Simulation summary

- hexagonal ordered Cs0.5Rb0.5I (P-6m2): DD-PBE0 calculated band gap 6.07 eV
- tetragonal Cu3WTi4 (P4/mmm): PBEsol+SOC calculated band gap 0.00 eV
- trigonal AlGa5As2Sb4 (P3m1): r2SCANh calculated band gap 0.42 eV
- trigonal ordered Ga0.625Al0.375P (P3m1), using the Ga5Al3As8 cell parameters: DSH calculated band gap 2.22 eV
- tetragonal AlCa2Ba (P4/mmm): HISS+SOC calculated band gap 0.00 eV
- solid hydrogen peroxide (HO) (P4_12_12), +1.6% (110) biaxial strain: DD-r2SCANH calculated band gap 10.56 eV
- monoclinic CaSb2S3O (Cm): DD-r2SCANH calculated band gap 2.56 eV
- tetragonal LiNaTe (P4_2/mmc): HSE06 calculated band gap 3.26 eV